Simulation summary

PBE gives rhombohedral In2CS (R3m) a K0 of 65 GPa.
PBE predicts that As replacing Si (As(Si)) (site 1 of 2) in orthorhombic IrPtSi2 (Pmn21) (1 in 16) has an electronic density of states near the Fermi level (within about 0.4 eV) of 0.177 states/eV per atom.
LAK gives monoclinic InGaScAl3N6 (Cm) (remark: doubtful: it includes the strain energy of another functional's geometry) an E_f of -1.19 eV atom⁻¹.
PBE predicts that a sheet of BiTeI (under +0.75% of biaxial strain in its plane) (remark: doubtful) has a CBM depth below vacuum of 4.25 eV.
LDA predicts that a (110) thin film of barium monotelluride (BaTe) (about 10 Å thick, with Ca for the outermost Ba) has a theoretical E_gap of 1.47 eV.
PBEsol predicts that the (11-20) face of rhombohedral InBNAs (R3m) (6.9 Å film) has an average nearest-neighbor distance of 1.774 angstrom, a film thickness (nucleus to nucleus) of 5.552 angstrom and a shortest interatomic distance d_min of 1.391 angstrom.
r2SCAN+rVV10 predicts that a neutral Ge antisite on the Si site (Ge(Si)) (site 1 of 5) in trigonal GeSi5 (P-3m1) (48-atom cell) (remark: doubtful) has a theoretical largest energy gap near the Fermi level of 0.764 eV and a theoretical energy gap between occupied and unoccupied states of 0.764 eV.
PBE gives hexagonal HfMoN2 (P-6m2) a K0 of 289 GPa.
rev-vdW-DF2 predicts that In replacing Ge (In(Ge)) (site 1 of 2) in trigonal Ge2SbGaTe5 (P3m1) (12.5% In) has an electronic density of states near the Fermi level (within about 0.4 eV) of 0.322 states/eV per atom.
LDA predicts that the (001) face of B20 nickel monosilicide (P213) (6.7 Å film) has an electronic density of states near the Fermi level (within about 0.2 eV) of 0.380 states/eV per atom.
PBEsol gives trigonal NiCdZnSn (P3m1) a cell parameter a of 4.216 angstrom, a lattice parameter c of 4.827 angstrom, a density ρ of 7.939 g/cc, an average nearest-neighbor distance of 2.515 angstrom and a shortest interatomic distance d_min of 2.409 angstrom.
PET-OMat-S (machine-learned potential) gives tetragonal V2FePd (P4/mmm) (remark: without LO-TO splitting) a top zone-centre optical mode of 297 cm-1.